Computed values

crystal & space group & system & method & remark & proportion of the total ballistic conductance G_bal in atomic plane 1, counting from the top [%] & proportion of the total ballistic conductance G_bal in atomic plane 2, counting from the top [%] & proportion of the total ballistic conductance G_bal in atomic plane 3, counting from the top [%] & proportion of the total ballistic conductance G_bal in atomic plane 4, counting from the top [%] & proportion of the total ballistic conductance G_bal in atomic plane 5, counting from the top [%] \\
\hline
Co & Fm3̄m, #225 & substrate-free layer, 1.8 nm thick, parallel to the (111) plane, 9 ML, T = 300 K, I ∥ [101̄], atomic-sphere projection & DFT-PBEsol & a lower magnetic state may have been missed & 11.1 & 9.1 & 12.6 & 10.8 & 12.7 \\